- Rb3Ba2CeO6 (C2/m): r2SCAN meta-GGA saturation magnetization 0.047 T, electron spin polarisation at ε_F -100 %